Simulation summary

We ran r²SCAN+rVV10 on Te substituting for Cu (site 2 of 2) in Cu3PSe4 in Pmn21 (1 in 12) (remark: doubtful: it includes the strain energy of another functional's geometry) and found that its substitution energy E_sub is 2.31 eV.
When a Ti atom occupying a Zr lattice site in InZrSb2 in Amm2 (1 in 6) is calculated with HSE06 (remark: doubtful: it includes the strain energy of another functional's geometry), the substitution energy E_sub is 1.17 eV.
When Te substituting for Se (site 2 of 2) in gamma-GaSe in R3m (1 in 14) is calculated with LDA (remark: doubtful: it includes the strain energy of another functional's geometry), the substitution energy E_sub is 0.58 eV.
When Zr substituting for Pd (site 1 of 2) in D022 NbPd3 in I4/mmm (1 in 27) is calculated with HSE06, the substitution energy E_sub is 0.83 eV.
When a Ni atom occupying a Pd lattice site in Ag2PdY3 in P4/mmm (1 in 4) is calculated with HSE06 (remark: doubtful: it includes the strain energy of another functional's geometry), the substitution energy E_sub is 1.40 eV.
We ran r²SCAN+rVV10 on a Bi atom occupying a Zr lattice site in ZrCo2Si2 in I4/mmm (1 in 5) and found that its substitution energy E_sub is 5.03 eV.
When a Cu atom occupying a Si lattice site in SiC2N4 in Pn-3m (1 in 4) is calculated with PBEsol, the substitution energy E_sub is 7.40 eV.
When a Ga atom occupying a Sn lattice site (7-fold site) in Sn4NiPd2 in R-3m (1 in 16) is calculated with r²SCAN, the substitution energy E_sub is -0.28 eV.